Simulation summary

* second transition state in the aqueous cleavage of the Si-O bond of Si(OH)3-OAl(OH)2(H2O) (a cluster model of a silicate of Al) by OH⁻, 3 further explicit waters, etchant at 1 mol/L, associative path; at this point: Si-O breaks: B3LYP-D4/C-PCM silicon–oxygen separation along the bond to the leaving group 2.259 Å, modulus of the imaginary frequency ωi 153 cm^-1
* the first intermediate in the aqueous cleavage of the Si-O bond of SiF2-O in the ring SiF2O(SiH2O)3 (a cluster model of SiO2) by water (helped by H3PO4), 3 further explicit waters, etchant at 1 mol/L, associative path; at this point: adduct: B3LYP-D4/C-PCM silicon–oxygen separation along the bond to the leaving group 1.672 Å
* second intermediate in the aqueous cleavage of the Si-O bond of Si(OH)3-OAs(OH)2 (a cluster model of arsenic-doped oxide) by water (helped by H3PO4), 3 further explicit waters, etchant at 1 mol/L, associative path; at this point: adduct: B3LYP-D4/C-PCM silicon–oxygen separation along the bond to the leaving group 1.911 Å
* second transition state in the aqueous cleavage of the Si-O bond of Si(CH3)2(OH)-OSi(OH)3 (a cluster model of a low-k organosilicate) by water (helped by H3PO4), 3 further explicit waters, etchant at 1 mol/L, associative path; at this point: Si-O breaks and H transfer: B3LYP-D4/C-PCM silicon–oxygen separation along the bond to the leaving group 2.366 Å, modulus of the imaginary frequency ωi 81 cm^-1
* the first intermediate in the aqueous cleavage of the Si-O bond of Si(OH)3-OH by acetic acid, 3 further explicit waters, etchant at 1 mol/L, associative path; at this point: adduct: B3LYP-D4/C-PCM silicon–oxygen separation along the bond to the leaving group 1.662 Å
* TS of the silylation Hf(CH₃O)₄(g) + Si₂H₆(g) → Hf(CH₃O)₃(SiH₃)(g) + SiH₃OCH₃(g), reaction path with 2S+1 = 1: ωB97X-D3(BJ) r(Si–O) for the bond being formed 1.77 Å, Mayer bond order (MBO) of the Si–O bond being formed 0.76
* third transition state in the aqueous cleavage of the Si-O bond of Si(OSiH3)F2-OSiH3 (a cluster model of SiO2) by water (helped by H3PO4), 3 further explicit waters, etchant at 1 mol/L, associative path; at this point: H transfer: B3LYP-D4/C-PCM silicon–oxygen separation along the bond to the leaving group 1.828 Å, modulus of the imaginary frequency ωi 571 cm^-1
* pre-reactive complex in the gas-phase reaction of Si(OCH₃)₃(CH₂CH₂CH₃) with HOSiH₂OSiH₂OH to give Si(OCH₃)₂(CH₂CH₂CH₃)(OSiH₂OSiH₂OH) and CH₃OH, singlet; path: proton relay through the neighboring OH; second reactant: a molecular model of a pair of neighbouring silanols; surface modeled: silica: ωB97X-D3(BJ) length of the Si–O bond that is cleaved in the reaction 1.66 Å, Mayer bond index of the Si-O bond that the reaction cleaves 1.06, H-O distance (shorter bond that the reaction breaks) 0.97 Å, H-O Mayer bond order (shorter bond that the reaction breaks) 0.92, H-O distance (longer bond that the reaction breaks) 0.98 Å, H-O Mayer bond order (longer bond that the reaction breaks) 0.91